Within r2SCAN, TlAuO2 (space group Cmcm) is found to have a hole mass in the heaviest direction of 3.09 mₑ, a holes' distance to the next band at their edge of 0.63 eV, an electrons' least distance to the next band, among the states near their edge of 1.42 eV, a holes' least distance to the next band, among the states near their edge of 0.41 eV, a distance from the electrons' edge to the other spin's of 0.00 eV and a distance from the holes' edge to the other spin's of 0.00 eV.

Within r2SCAN+rVV10, PtSnS (space group R3) is found to have a hole mass in the heaviest direction of 0.47 mₑ, a holes' distance to the next band at their edge of 0.67 eV, an electrons' least distance to the next band, among the states near their edge of 0.00 eV, a holes' least distance to the next band, among the states near their edge of 0.31 eV, a distance from the electrons' edge to the other spin's of 0.00 eV and a distance from the holes' edge to the other spin's of 0.00 eV.

Within r2SCAN+rVV10, Cd5Te4Cl2 (space group C2/c) is found to have a hole mass in the heaviest direction of 11.69 mₑ, a holes' distance to the next band at their edge of 0.00 eV, an electrons' least distance to the next band, among the states near their edge of 0.23 eV, a holes' least distance to the next band, among the states near their edge of 0.00 eV, a distance from the electrons' edge to the other spin's of 0.00 eV and a distance from the holes' edge to the other spin's of 0.00 eV.

Within r2SCAN, CuGaCl4 (space group P-42c) is found to have a hole mass in the heaviest direction of 19.56 mₑ, a holes' distance to the next band at their edge of 0.05 eV, an electrons' least distance to the next band, among the states near their edge of 0.67 eV, a holes' least distance to the next band, among the states near their edge of 0.00 eV and a limited density-of-states mass of the electrons in r2SCAN of 0.52 mₑ.